Calculated properties

We ran HSE06 on r2SCAN geometries on an H atom (neighbours Ga at 1.70 Å (which has 4 O), In at 2.04 Å (2 O); nearest O at 2.54 and 2.68 Å) at an O vacancy holding one H (charge 0; as H on metal; the missing O was bonded to 1 In, 1 Ga and 1 Zn; nearest metals Ga at 1.7 Å, Zn at 1.9 Å, In at 2.5 Å, In at 3.7 Å and In at 3.9 Å) in amorphous indium gallium zinc oxide with an atomic ratio of In:Ga:Zn = 2:1:1 (remark: not checked against measurements; a learned potential made the glass; it may ionize in a larger cell; this form is never the stable one in HSE06) and found that its one-third of the trace of the ¹H hyperfine tensor is 72 MHz, its ¹H HFCC (smallest-magnitude principal component) is 66.0 MHz, its principal value of A(¹H) with the second-largest magnitude is 68.1 MHz and its A_max(¹H) (hyperfine principal value of largest magnitude) is 82.0 MHz. When a Hf dopant on an Y site paired with an O vacancy (Hf_Y–V_O) in cubic Y2O3 [#206] (charge 0, spin 1/2, on the Y site with 6 O at a mean 2.28 Å, about C1 symmetry, nucleus: O with 4 Y at 2.22 to 2.29 Å, 4.28 Å from the atom with the most spin) is calculated with HSE06, the principal component of A(¹⁷O) with the smallest absolute value is -10.6 MHz, the ¹⁷O A-tensor eigenvalue of intermediate magnitude is -11.0 MHz, the principal component of A(¹⁷O) with the largest absolute value is -19.3 MHz and the A_iso^core(¹⁷O) is 1.78 MHz. We ran HSE06-D3(BJ)//r2SCAN+rVV10 on the reaction O-H* + Si2Cl6 → O-Si(SiCl3)Cl2* + HCl (first ligand exchange; SiCl3 = trichlorosilyl) on hydroxylated anatase TiO2(001) surface with a terminal OH density of 4.7 nm⁻² (1.28 nm² cell) (remark: not checked against measurements; a more strongly bound state lies off this path) and found that its adsorption energy prior to reaction, negative for binding is -0.80 eV. We ran PBEsol on HSE06 geometries on Sr on Hf's site next to W on Hf's site in HfZrO4 [Pc] (polar orthorhombic phase, Hf and Zr in alternate (001) planes, charge -2, spin 1, about C1 symmetry, nucleus: Sr with 8 O at 2.26 to 3.02 Å, part of the defect, 3.71 Å from the atom with the most spin) (remark: the isotropic part lacks core polarization) and found that its isotropic ⁸⁷Sr hyperfine coupling constant is -0.25 MHz and its ⁸⁷Sr anisotropic hyperfine coupling b (A∥ = a + 2b) is -0.16 MHz. When one NH3 molecule in glassy GeO2 (at one cell's lowest site, centred 2.45 Å from the nearest atom of the undisturbed glass, closest contact H to O 1.96 Å) is calculated with PBE0-D3(BJ) on r2SCAN+rVV10 geometries (remark: not checked against measurements; a learned potential made the glass), the insertion energy (from the gas phase, negative when bound) is -1.24 eV. We ran B3LYP-D4/C-PCM on the fourth transition state in the aqueous cleavage of the Ta-O bond of TaO(OH)2-OTaO(OH)2 (a cluster model of Ta2O5) by oxalic acid (3 further explicit waters, etchant at 1 mol/L, a path on which the metal first binds the new group; at this point: Ta-O breaks) and found that its Ta–O(leaving group) distance is 3.148 Å and its imaginary frequency magnitude is 61 cm^-1. We ran HSE06-D3//r2SCAN+rVV10 on SiH2Cl2 adsorbed on AlN(0001) with OH on 3/4 of the top Al atoms and H2O on the remaining 1/4 (coverage 1.00 per nm², reacted: split into SiH2Cl (on O) and Cl (unbound), 1 Si-Cl bond opened) (remark: not checked against measurements; the slab has an unscreened polarization field; the surface is metastable, as it has a lower form; other products may be lower) and found that its energy change on reactive adsorption of the gas-phase molecule (negative if exothermic) is -1.43 eV. When an O atom (bonded to 1 In, 2 Ga and 1 Zn at 1.85 to 2.21 Å) in amorphous indium gallium zinc oxide with an atomic ratio of In:Ga:Zn = 1:4:1 (defect-free, quenched sample 5) is calculated with r2SCAN with semicore states (remark: such values missed their lab check; a learned potential made the glass), the ¹⁷O quadrupole coupling C_Q (eQV_zz/h) is 2.68 MHz. When polar orthorhombic ZrO2 (space group Pca2_1) with 3.12% of the cations replaced by Ba and 3.12% by W (stress-free, one quasi-random Zr30BaWO64 cell) is calculated with LDA (remark: not checked against measurements), the cell parameter a is 5.231 Å, the b lattice parameter is 5.041 Å and the c-axis length is 5.056 Å. We ran HSE06 ΔSCF on r2SCAN+rVV10 geometries on a surface O atom (bonded to Si, and to Ge of the adsorbate; 0.3 Å below the adsorbate-free surface's top heavy atom) beside the adsorbed product of the step O-GeH3* + O3 → O-GeH2(OOOH)* (earlier: Ge2H6 binds at O-H and loses GeH3 as GeH4; GeH3 = germyl) on α-cristobalite SiO2(101) with 4.9 Q³ silanols/nm² (coverage 0.61 per nm²) (remark: its lab check passed, but had no case like this; the product may have lower forms) and found that its O 1s core-level binding energy (CLBE, from the surface's pre-adsorption vacuum level, aligned to one measured peak) is 537.59 eV and its ΔE_B(O 1s) relative to the substrate line is -0.36 eV. We ran LDA on zinc blende Al0.67Sc0.33N co-doped with 4.17% Mg and 4.17% Hf on the cation sites (stress-free, one quasi-random Al28Sc16Hf2Mg2N48 cell) (remark: not checked against measurements) and found that its cell parameter a is 4.530 Å. When a S dopant on an O site (S_O) in zincite (ZnO) (charge +1, spin 1/2, about C1 symmetry, nucleus: Zn with 3 O at 1.95 to 1.96 Å and 1 S at 2.26 Å, 2.26 Å from the atom with the most spin) is calculated with r2SCAN on HSE06 geometries (remark: this charge is never the stable one; not fully relaxed; probably depends on the cell's size; sensitive to the k-mesh; the isotropic part lacks core polarization), the isotropic hyperfine coupling constant of ⁶⁷Zn is -6.01 MHz and the ⁶⁷Zn anisotropic hyperfine constant b (A∥ = a + 2b) is -0.99 MHz. We ran ωB97M-V/SMD//B3LYP-D4 on aqueous OH⁻ attack breaking the Ge-O bond of GeH(SiH3)2-OH (SiGe cluster model) (3 further explicit waters, etchant at 1 mol/L, associative path) (remark: this method missed its lab check) and found that its Gibbs energy change ΔG for forming the prereaction complex from the separated reactants at 25 °C is 12.9 kJ/mol, its activation free energy ΔG‡ from the isolated reactants to TS1 at 25 °C (H transfer with formation of the Ge-O bond) is 32.7 kJ/mol, its relative Gibbs energy of the intermediate adduct (25 °C, separated reactants taken as zero) is 29.5 kJ/mol, its Gibbs free energy of TS2 (Ge–O bond cleavage with H transfer) relative to the separated reactants at 25 °C is 36.9 kJ/mol and its relative free energy of the product complex (PC) at 25 °C, with the sum of the isolated reactants set to zero is 12.6 kJ/mol. We ran HSE06 on Cl on Se's site in rock-salt PbSe [Fm-3m] (remark: a further charge may be stable; this method missed its lab check) and found that its highest stable defect charge state is 1 e and its minimum stable charge q_min is 0.00 e. When an added Hf atom in a-W2N (relaxed from the largest voids, mean over sites) is calculated with PBEsol on r2SCAN geometries (remark: the same calculation in r2SCAN missed its lab check; a learned potential made the glass; an estimate, as the glass settled further at some sites; single hops understate the barrier to diffusion), the solution energy at the saddle point of the lowest-barrier hop, relative to bulk Hf is 0.79 eV. We ran DD-r2SCAN on an In dopant on a Ga site paired with the N self-interstitial (In_Ga–N_i) in wurtzite GaN [#186] (net spin 2 μB at charge +1 and 1 μB at charge 0, in a metastable form at charge 0) (remark: the pair isn't bound at some charges) and found that its (+/0) donor level above the valence band is 2.29 eV and its (+/0) donor level below the conduction band is 1.40 eV. We ran LDA on Ti-site co-substituted CaTiO3 perovskite (1 Mg + 2 Nb, 8-f.u. cell) (lowest arrangement found, stress-free, space group P1, pseudocubic axes a ≤ b ≤ c) (remark: not checked against measurements; the cell is polar, so this may be a frozen ferroelectric's response; includes local shifts around the defects) and found that its ionic dipole moment per unit volume from formal charges is 3.6 μC cm⁻². We ran r2SCAN on r2SCAN+rVV10 geometries on a surface Hf atom (bonded to 6 O, and to F of the adsorbate; 1.1 Å below the adsorbate-free surface's top heavy atom) beside intact adsorbed HF on hydroxylated monoclinic HfO2(001), with 7.6 bridging OH per nm² (coverage 0.95 per nm²) (remark: at best metastable, as a reacted form is lower) and found that its ground-state q_Bader(Hf) is 2.65 e and its final-state partial charge on Hf from Bader analysis, including the charge of the core hole is 2.80 e. When the second transition state in the aqueous cleavage of the B-O bond of BF2-OSi(OH)3 (a cluster model of borosilicate glass) by F⁻ (3 further explicit waters, etchant at 1 mol/L, associative path; at this point: B-F forms, B-O breaks and H transfer) is calculated with ωB97M-V/SMD//B3LYP-D4 (remark: the vibrations don't confirm a saddle), the B-O Wiberg bond order (bond to the leaving group) is 0.06, the IAO partial charge of the central B is 1.14 e and the intrinsic atomic orbital (IAO) charge of the departing oxygen is -0.94 e. When the CoCl/CoAl(110) adsorption system (Al/Co-terminated, 14.3 Al/nm² preadsorbed) (0.91 nm² cell) is calculated with rev-vdW-DF2 (remark: this method missed its lab check on clean surfaces; the surface itself rearranges; an adsorbed state may be short-lived; the program warned about an electronic state), the change in adsorption energy relative to the clean surface (positive = weaker binding) is -0.64 eV. When an As dangling bond (backed by two Ga) near the interface of Al2O3 on As-terminated GaAs(001) (0.7 Å into the GaAs from interface 1, the upper As-terminated (001) face of GaAs against Al2O3, total charge 0, reaction: As-H + H′2 → As-H′ + HH′) is calculated with r2SCAN+rVV10 (remark: one path at one site in one model; an end point may not be fully relaxed; more than one step, with one saddle converged; not checked against measurements), the energy of the activated complex (ref. charge-neutral passivated site alone and free H2) is 1.31 eV. We ran r2SCAN+rVV10 on rev-vdW-DF2 geometries on an ordered monolayer of the phosphonic acid C11H23O3P (R-PO(OH)2 → RPO3H* + ½ H2, R = undec-10-enyl) on clean NiAl(110) (3.46 molecules per nm², 2 per cell) (remark: this kind of calculation missed its lab check; such changes were mostly too negative) and found that its work function shift ΔΦ on coating is -1.53 eV. We ran r2SCAN on the C-Cl pair (interstitial C and Cl on Mo's site) in Mo [Im-3m] (108-site supercell) (remark: not checked against measurements; the interaction reaches far, so further shells and periodic images may matter) and found that its binding energy (most stable structure identified, positive for attraction and negative for repulsion) is 0.904 eV. When a Ga atom (bonded to 5 O at 1.87 to 1.97 Å) in non-crystalline Ga2O3 (defect-free, quenched sample 7) is calculated with r2SCAN with semicore states (remark: such values missed their lab check; a learned potential made the glass; the sign means little, as η is near 1), the ⁷¹Ga C_Q is 13.7 MHz.